a dielectric-dependent hybrid+SOC gives the β-Al0.75Ga1.25O3/β-In0.25Ga1.75O3 heterojunction grown on β-Ga2O3(010) (remark: this method failed a lab check: barrier for holes) a hole barrier from the first layer into the second of 0.074 eV. a dielectric-dependent hybrid+SOC predicts that the β-Ga2O3/β-Al0.75Ga1.25O3 heterojunction grown on β-AlGaO3(−201) (remark: this method failed a lab check: barrier for holes) has a hole barrier from the first layer into the second of 0.144 eV. a dielectric-dependent hybrid+SOC predicts that the β-Al0.5In0.5GaO3/β-Al1.5In0.5O3 heterojunction grown on β-Al1.25In0.5Ga0.25O3(001) (remark: this method failed a lab check: barrier for holes) has a hole barrier from the first layer into the second of 0.490 eV. HSE06+SOC gives the indium antimonide/Cd0.125Mg0.875Te heterojunction grown on InSb(110) a hole barrier from the first layer into the second of 1.369 eV, a theoretical first layer's gap of 0.077 eV and a theoretical second layer's gap of 2.610 eV. HSE06+SOC gives Al0.4375Ga0.5625As/Si0.09375Ge0.90625 on Ge(110) a hole barrier from the first layer into the second of -0.827 eV, a theoretical first layer's gap of 1.923 eV and a theoretical second layer's gap of 0.749 eV. a dielectric-dependent hybrid+SOC gives the La0.5Bi0.5Ga0.5In0.5O3/Sr0.5Pb0.5SnO3 heterojunction grown on K0.5Na0.5NbO3(001) a hole barrier from the first layer into the second of 0.266 eV, a theoretical first layer's gap of 4.011 eV and a theoretical second layer's gap of 3.401 eV. a dielectric-dependent hybrid+SOC predicts that the lead hafnate/barium titanate heterojunction grown on PbHfO3(001) has a hole barrier from the first layer into the second of 0.448 eV, a theoretical first layer's gap of 3.484 eV and a theoretical second layer's gap of 3.007 eV. a dielectric-dependent hybrid+SOC gives the KTa0.5Nb0.5O3/strontium stannate heterojunction grown on LaScO3(001) a hole barrier from the first layer into the second of 0.636 eV, a theoretical first layer's gap of 3.169 eV and a theoretical second layer's gap of 4.255 eV. a dielectric-dependent hybrid+SOC predicts that the K0.5Ag0.5TaO3/bismuth scandate heterojunction grown on GdScO3(001) has a hole barrier from the first layer into the second of -0.480 eV, a theoretical first layer's gap of 3.583 eV and a theoretical second layer's gap of 3.573 eV. a dielectric-dependent hybrid+SOC predicts that the Ba0.5Sr0.5Hf0.5Sn0.5O3/Ba0.5Sr0.5ZrO3 heterojunction grown on Ba0.5Sr0.5Hf0.5Sn0.5O3(001) has a hole barrier from the first layer into the second of -0.133 eV, a theoretical first layer's gap of 6.613 eV and a theoretical second layer's gap of 5.488 eV. a dielectric-dependent hybrid+SOC gives the calcium hafnate/barium titanate heterojunction grown on PrScO3(001) a hole barrier from the first layer into the second of -0.740 eV, a theoretical first layer's gap of 6.637 eV and a theoretical second layer's gap of 3.127 eV. HSE06+SOC gives the Mg0.0625Cd0.0625Zn0.875O/zinc oxide heterojunction grown on ZnO(0001) (remark: this method failed a lab check: barrier for holes) a hole barrier from the first layer into the second of -0.021 eV. a dielectric-dependent hybrid+SOC gives the strontium titanate/Ca0.5Pb0.5Hf0.5Ge0.5O3 heterojunction grown on SrTiO3(001) a hole barrier from the first layer into the second of -0.852 eV, a theoretical first layer's gap of 3.447 eV and a theoretical second layer's gap of 4.424 eV. a dielectric-dependent hybrid+SOC gives the KTa0.25Nb0.75O3/BaHf0.25Ti0.75O3 heterojunction grown on BaHf0.25Ti0.75O3(001) a hole barrier from the first layer into the second of 0.046 eV, a theoretical first layer's gap of 2.931 eV and a theoretical second layer's gap of 3.423 eV. a dielectric-dependent hybrid+SOC predicts that β-Al0.25Ga1.75O3/β-Al1.5In0.5O3 on β-Al1.5In0.5O3(−201) (remark: this method failed a lab check: barrier for holes) has a hole barrier from the first layer into the second of 0.061 eV. a dielectric-dependent hybrid+SOC gives the K0.5Ag0.5NbO3/lanthanum scandate heterojunction grown on NdScO3(001) a hole barrier from the first layer into the second of 0.444 eV, a theoretical first layer's gap of 2.705 eV and a theoretical second layer's gap of 6.184 eV. a dielectric-dependent hybrid+SOC gives BaZr0.5Sn0.5O3/BiYO3 on BaZr0.75Hf0.25O3(001) a hole barrier from the first layer into the second of -1.289 eV, a theoretical first layer's gap of 6.298 eV and a theoretical second layer's gap of 3.630 eV. a dielectric-dependent hybrid+SOC gives PbHfO3/BaHf0.75Sn0.25O3 on BaHf0.75Sn0.25O3(001) a hole barrier from the first layer into the second of 1.084 eV, a theoretical first layer's gap of 3.042 eV and a theoretical second layer's gap of 5.987 eV. a dielectric-dependent hybrid+SOC predicts that the β-Al0.75In0.5Ga0.75O3/β-Al0.75In0.25GaO3 heterojunction grown on β-Ga2O3(−201) (remark: this method failed a lab check: barrier for holes) has a hole barrier from the first layer into the second of 0.232 eV. a dielectric-dependent hybrid+SOC predicts that the strontium zirconate/LaIn0.75Lu0.25O3 heterojunction grown on Ba0.5Pb0.5SnO3(001) has a hole barrier from the first layer into the second of -0.787 eV, a theoretical first layer's gap of 5.927 eV and a theoretical second layer's gap of 5.188 eV. HSE06+SOC predicts that the Al0.6875Ga0.3125N/Al0.875Ga0.125N heterojunction grown on AlN(0001) (remark: this method failed a lab check: barrier for holes) has a hole barrier from the first layer into the second of 0.222 eV. a dielectric-dependent hybrid+SOC predicts that the β-Al0.25Ga1.75O3/β-Al0.75Ga1.25O3 heterojunction grown on β-Al0.75Ga1.25O3(001) (remark: this method failed a lab check: barrier for holes) has a hole barrier from the first layer into the second of 0.058 eV. HSE06+SOC gives the Al0.75Ga0.25P0.8125Sb0.1875/Si0.0625Ge0.9375 heterojunction grown on GaAs(110) a hole barrier from the first layer into the second of -0.913 eV, a theoretical first layer's gap of 1.595 eV and a theoretical second layer's gap of 0.736 eV. a dielectric-dependent hybrid+SOC predicts that the β-Al1.25In0.5Ga0.25O3/β-Al0.5In0.25Ga1.25O3 heterojunction grown on β-Ga2O3(−201) (remark: this method failed a lab check: barrier for holes) has a hole barrier from the first layer into the second of -0.037 eV.